Computed values

C2 Hf1 N2 Zr3 [#8] was studied in PBE, where its formation energy equals -1.40 eV/atom.
Within LAK, SnAlInGeO6 [R3] (remark: doubtful: it includes the strain energy of another functional's geometry) is found to have a formation energy of -1.99 eV/atom.
In1 Li1 O2 [#141] was studied in rVV10 (remark: doubtful: it includes the strain energy of another functional's geometry), where its formation energy equals -1.87 eV/atom.
Within MACE-MPA-0 (machine-learned potential), Al3 Ir1 Pt1 [#156] is found to have a formation energy of -0.92 eV/atom.
Within LAK, S2 Se1 Sn4 Te5 [#6] (remark: doubtful: it includes the strain energy of another functional's geometry) is found to have a formation energy of -0.05 eV/atom.
Within PET-MAD-S 1.6+D3(BJ) (machine-learned potential), Se2 Sn1 Zn1 [#160] is found to have a formation energy of -0.51 eV/atom.
Mo2 S3 Se3 W1 [#8] was studied in LDA (remark: doubtful: it includes the strain energy of another functional's geometry), where its formation energy equals -0.90 eV/atom.
Within PBEsol, Ge1 Ni1 Ru1 Si1 [#4] is found to have a formation energy of -0.50 eV/atom.
Within LDA, Al3 As2 Ga2 P2 Sb1 [#8] is found to have a formation energy of -0.37 eV/atom.
Within SevenNet-0 (machine-learned potential), Hf1 O6 Sr2 Zr1 [#87] is found to have a formation energy of -3.35 eV/atom.
Mo1 Se4 Ta1 [#59] was studied in MACE-MPA-0 (machine-learned potential) (remark: doubtful: it includes the strain energy of another functional's geometry), where its formation energy equals -0.71 eV/atom.
Sr2ZrNbO6 [P4/m] was studied in MACE-MPA-0 (machine-learned potential), where its formation energy equals -3.13 eV/atom.
Within LDA, C1 Hf4 N1 [#65] (remark: doubtful: it includes the strain energy of another functional's geometry) is found to have a formation energy of -1.17 eV/atom.
Within PET-OMat-S+D3(BJ) (machine-learned potential), a freestanding sheet of Ge1 Sb4 Se8 Sn1 [#8] (1 ML) is found to have a formation energy of -0.24 eV/atom.
A freestanding sheet of Fe1 I4 Li1 [#12] (1 ML) was studied in vdW-DF2 (remark: doubtful: it includes the strain energy of another functional's geometry), where its formation energy equals -0.75 eV/atom.
Within PET-MAD-S 1.6 (machine-learned potential), Hf1 N5 Ti2 Zr2 [#166] is found to have a formation energy of -1.93 eV/atom.
Within PBE+D3(BJ), As2 Pb1 Si1 [#160] is found to have a formation energy of 0.15 eV/atom.
Within PBE+D3(BJ), Na3 O1 S2 [#143] (remark: doubtful: it includes the strain energy of another functional's geometry) is found to have a formation energy of -1.06 eV/atom.
A freestanding sheet of S4 Sn1 Ti1 [#12] (1 ML) was studied in PET-MAD-S 1.6 (machine-learned potential) (remark: doubtful: it includes the strain energy of another functional's geometry), where its formation energy equals -0.97 eV/atom.
rhombohedral GeSe was studied in PET-OMat-S (machine-learned potential) (remark: doubtful: it includes the strain energy of another functional's geometry), where its formation energy equals -0.23 eV/atom. As measured, GeSe (Pnma) has a formation enthalpy of -50.3 kJ/mol (298.15 K, fluorine combustion calorimetry).
CsRbPb2Cl3IBr2 [Pmm2] was studied in MACE-MPA-0 (machine-learned potential), where its formation energy equals -1.47 eV/atom.
Al2Ga4As3I3 [Cm] was studied in PET-OMat-S (machine-learned potential) (remark: doubtful: it includes the strain energy of another functional's geometry), where its formation energy equals -0.21 eV/atom.
Within LDA, PbFBr [P4/nmm] (remark: doubtful: it includes the strain energy of another functional's geometry) is found to have a formation energy of -1.93 eV/atom.
Bi1 Sb1 Te3 [#10] was studied in MACE-MPA-0+D3(BJ) (machine-learned potential), where its formation energy equals -0.20 eV/atom.